We ran rev-vdW-DF2//PBE0-D3(BJ) on the gas-phase reaction AlH(N(CH3)2)2 → AlH(N(CH3)2)(CH3N) + CH3 (remark: not checked against measurements) and found that its ΔH_298K of reaction is 355.4 kJ mol⁻¹.
We ran r2SCAN-D4//ωB97X-D3(BJ) on the gas-phase protolysis WOCl4 + (CH3)2NNH2 → WO(CH3N(CH3)NH)Cl3 + HCl (remark: the same calculation in ωB97M-V missed its lab check on transition metals' reaction enthalpies) and found that its 298 K reaction enthalpy is -33.3 kJ mol⁻¹.
When the formation of ZrCl$_3$ and SiCl$_4$ from ZrCl$_4$ and SiCl$_3$ via gas-phase abstraction is calculated with ωB97M-V//ωB97X-D3(BJ) (remark: this method missed its lab check on transition metals' reaction enthalpies), the 298 K reaction enthalpy is 6.6 kJ mol⁻¹, the reaction Gibbs free energy (T = 100 °C, p = 1 bar) is 10.1 kJ mol⁻¹, the reaction Gibbs free energy (T = 200 °C, p = 1 bar) is 11.2 kJ mol⁻¹, the reaction Gibbs free energy (T = 300 °C, p = 1 bar) is 12.2 kJ mol⁻¹ and the reaction Gibbs free energy (T = 400 °C, p = 1 bar) is 13.3 kJ mol⁻¹.
When the gas-phase ligand exchange ZnCl2 + BH3 → ZnHCl + BH2Cl is calculated with r2SCAN-D4//ωB97X-D3(BJ) (remark: not checked against measurements), the 298 K reaction enthalpy is 6.0 kJ mol⁻¹.
When the gas-phase reaction TiCl3 → TiCl2 + Cl is calculated with r2SCAN+rVV10//PBE0-D3(BJ), the ΔH_298K of reaction is 456.3 kJ mol⁻¹.
When the gas-phase reaction CaCp2 + H2O → CaCp(OH) + CpH is calculated with r2SCAN-D4//PBE0-D3(BJ) (remark: not checked against measurements), the ΔH_298K for the reaction is 63.0 kJ mol⁻¹.
We ran ωB97M-V//PBE0-D3(BJ) on the gas-phase reaction RuCpEt(CO)2 + NH3 → RuEt(NH2)(CO)2 + CpH (remark: not checked against measurements) and found that its ΔH_298K for the reaction is 215.5 kJ mol⁻¹, its Gibbs free energy of reaction at 298 K and 1 bar is 205 kJ mol⁻¹, its Gibbs free energy of reaction at 500 K and 1 bar is 198 kJ mol⁻¹ and its Gibbs free energy of reaction at 700 K and 1 bar is 190 kJ mol⁻¹.
When the gas-phase oxidative-addition pathway from Pt(CH$_3$)$_2$ + SiH$_2$Cl$_2$ to PtH(SiHCl$_2$)(CH$_3$)$_2$ is calculated with ωB97M-V//ωB97X-D3(BJ) (remark: this method missed its lab check on transition metals' reaction enthalpies; a species has a lower, rearranged form; the bond is only partly broken in the product), the 298 K reaction enthalpy is -101.8 kJ mol⁻¹, the reaction Gibbs free energy (T = 100 °C, p = 1 bar) is -39.2 kJ mol⁻¹, the reaction Gibbs free energy (T = 200 °C, p = 1 bar) is -21.9 kJ mol⁻¹, the reaction Gibbs free energy (T = 300 °C, p = 1 bar) is -4.6 kJ mol⁻¹ and the reaction Gibbs free energy (T = 400 °C, p = 1 bar) is 12.6 kJ mol⁻¹.
We ran r2SCAN-D4//ωB97X-D3(BJ) on the gas-phase ligand exchange SiH3N(CH3)2 + Al(C2H5)3 → SiH2(CH2CH3)(N(CH3)2) + AlH(C2H5)2 (remark: not checked against measurements) and found that its 298 K reaction enthalpy is -9.9 kJ mol⁻¹.
When the gas-phase reaction SnI4 + HF → SnFI3 + HI is calculated with r2SCAN-D4//PBE0-D3(BJ) (remark: not checked against measurements), the ΔH_298K for the reaction is 44.9 kJ mol⁻¹.
When the gas-phase reaction Y(OtBu)3 + NH3 → Y(NH2)(OtBu)2 + tBuOH is calculated with ωB97M-V//PBE0-D3(BJ) (remark: not checked against measurements), the ΔH_298K for the reaction is 80.8 kJ mol⁻¹, the Gibbs free energy of reaction at 298 K and 1 bar is 74 kJ mol⁻¹, the Gibbs free energy of reaction at 500 K and 1 bar is 66 kJ mol⁻¹ and the Gibbs free energy of reaction at 700 K and 1 bar is 58 kJ mol⁻¹.
We ran ωB97M(2)//PBE0-D3(BJ) on the gas-phase reaction Sr(OiPr)2 → SrH(OiPr) + Me2CO (remark: not checked against measurements) and found that its ΔH_298K for the reaction is 211.0 kJ mol⁻¹.